Formula  Case  Theory  Remark  Result
fluorinated monoclinic HfO2(-111), with 18.3 F per nm²  C atom (bonded to O and W; one of 6 alike) of intact adsorbed W(CO)6, coverage 0.76 per nm²  r²SCAN ΔSCF on r²SCAN+rVV10 geometries  its lab check passed, but had no case like this; the surface is metastable, as it has a lower form; a bond of the surface opens  C 1s BE (vs. E_vac of the adsorbate-free surface, one-point calibration to experiment) 293.28 eV
am-Al2O3 with a surface OH concentration of 7.2 per nm²  C atom (in a molecule with no bond to the surface; bonded to H, 2 C and Ru; one of 10 alike) of intact adsorbed RuCp2, θ = 0.90 nm⁻²  r²SCAN ΔSCF on r²SCAN+rVV10 geometries  its lab check passed, but had no case like this; one small patch, and a learned potential made the glass; the surface is metastable, as it has a lower form  C 1s BE (vs. E_vac of the adsorbate-free surface, one-point calibration to experiment) 289.42 eV
(101) face of alpha-cristobalite SiO2 carrying 4.9 hydroxyls per square nanometre as single silanols  C atom (in a molecule with no bond to the surface; bonded to 2 C and 2 Co) of intact adsorbed dicobalt hexacarbonyl tert-butylacetylene, θ = 0.61 nm⁻²  r²SCAN ΔSCF on r²SCAN+rVV10 geometries  its lab check passed, but had no case like this  C 1s BE (vs. E_vac of the adsorbate-free surface, one-point calibration to experiment) 289.94 eV
bare Cu(100)  C atom (bonded to 2 H and 2 C; one of 2 alike) of intact adsorbed Ru(EtCp)2, coverage 0.99 per nm²  PBEsol ΔSCF on r²SCAN+rVV10 geometries  its lab check passed, but had no case like this; partly dissociated, with a bond stretched by over 18%  E_B(C 1s) (E_F = 0, calibrated to one experimental line) 285.06 eV
TiO2(001) (anatase, hydroxylated, terminal OH at 4.7 nm⁻²)  C atom (in CH3O; bonded to 3 H and O) of the adsorbed product of the step OH* + MeOH → OMe* + H2O, θ = 0.78 nm⁻²  r²SCAN ΔSCF on r²SCAN+rVV10 geometries  the real surface's full reconstruction is left out; the product may have lower forms  C 1s BE (vs. E_vac of the adsorbate-free surface, one-point calibration to experiment) 291.66 eV
(2×2)-O/Ru(0001) (0.25 ML, hcp hollow)  C atom (bonded to 3 H and C; C-C 1.53 Å; one of 3 alike) of intact adsorbed Hf(NEtMe)4, θ = 0.57 nm⁻²  r²SCAN ΔSCF on r²SCAN+rVV10 geometries  its lab check passed, but had no case like this; the hole is probably overscreened in this small cell; a charge-transfer final state, so the main line may lie higher  E_B(C 1s) (E_F = 0, calibrated to one experimental line) 285.68 eV
clean β-Si3N4(0001) surface  C atom (in C6H17N2Si; bonded to 3 H and Si) of reacted SiMe2(NMe2)2 (split into C6H17N2Si (on N and Si) and H (on N)), θ = 0.67 nm⁻²  HSE06 ΔSCF on r²SCAN+rVV10 geometries  its lab check passed, but had no case like this; the surface is metastable, as it has a lower form; other products may be lower  C 1s BE (vs. E_vac of the adsorbate-free surface, one-point calibration to experiment) 289.99 eV
am-InGaZnO4 with a surface OH concentration of 6.9 per nm²  C atom (bonded to 3 H and C; one of 2 alike) of intact adsorbed ZnEt2, θ = 0.43 nm⁻²  r²SCAN ΔSCF on r²SCAN+rVV10 geometries  its lab check passed, but had no case like this; one small patch, and a learned potential made the glass; the surface is metastable, as it has a lower form  C 1s BE (vs. E_vac of the adsorbate-free surface, one-point calibration to experiment) 289.10 eV
CH3/Si(111) (1 ML, atop)  surface C atom (bonded to 3 H, and to F of the adsorbate; 3.1 Å above the adsorbate-free surface's top heavy atom) beside reacted XeF2 (split into Xe (with no bond to the surface), CH3F (with CH3 from the slab, with no bond to the surface) and F (on Si)), θ = 0.87 nm⁻²  PBEsol ΔSCF on r²SCAN+rVV10 geometries  its lab check passed, but had no case like this; other products may be lower; less sure, as electrons probably drifted into a level that the hole pulls down  C 1s BE (vs. E_vac of the adsorbate-free surface, one-point calibration to experiment) 291.93 eV
bare Co(0001)  C atom (bonded to 2 H and C, and to 2 Co of the surface; one of 2 alike) of intact adsorbed C2H4, coverage 1.19 per nm²  r²SCAN ΔSCF on r²SCAN+rVV10 geometries  -  E_B(C 1s) (E_F = 0, calibrated to one experimental line) 284.03 eV
hydroxylated wurtzite ZnO(0001), with 5.6 bridging OH per nm²  C atom (in C2H5; bonded to 3 H and C) of reacted ZnEt2 (split into C2H5Zn (on O) and C2H5 (on Zn)), coverage 0.92 per nm²  r²SCAN ΔSCF on r²SCAN+rVV10 geometries  its lab check passed, but had no case like this; the slab has an unscreened polarization field; the slab's own field lowers the top's lines by roughly 0.2 eV against the substrate's; other products may be lower  C 1s BE (vs. E_vac of the adsorbate-free surface, one-point calibration to experiment) 287.69 eV
clean W(110)  C atom (bonded to 3 H and C; one of 3 alike) of intact adsorbed NEt3, θ = 0.88 nm⁻²  RPBE ΔSCF on r²SCAN+rVV10 geometries  its lab check passed, but had no case like this; the hole is probably overscreened in this small cell; a charge-transfer final state, so the main line may lie higher  E_B(C 1s) (E_F = 0, calibrated to one experimental line) 285.66 eV